{"formula": "AlGaIn2O6", "sg": "R3, No. 146", "case": "under uniaxial strain of -1.5% in the [1-100] direction", "xc": "PBEsol", "cell parameter a [angstrom]": 5.159, "c-axis length [angstrom]": 13.64, "density ρ [g/cm³]": 6.622, "average distance from each atom to its closest neighbor [angstrom]": 1.951, "minimum first-shell coordination distance d_min of Ga [angstrom]": 1.935, "maximum distance from Ga to its first-shell neighbors [angstrom]": 2.109}
{"formula": "Ge3Si3N8", "sg": "Pm, No. 6", "case": "+1.5% (001) biaxial strain", "xc": "r2SCAN", "cell parameter a [angstrom]": 7.926, "lattice parameter b [angstrom]": 3.038, "c-axis length [angstrom]": 7.804, "density ρ [g/cm³]": 4.250, "average distance from each atom to its closest neighbor [angstrom]": 1.774, "minimum first-shell coordination distance d_min of Si [angstrom]": 1.729}